DFT results

When fcc Ir Σ9 (114)[1-10] symmetrical tilt grain boundary with Th impurity (substitutional at an Ir site 0.6 Å from the GB plane, one solute per 1.25 nm²) is calculated with DFT-r2SCAN (remark: this method missed its lab check), the E_seg relative to a substitutional site in bulk Ir (negative if bound) is -2.34 eV.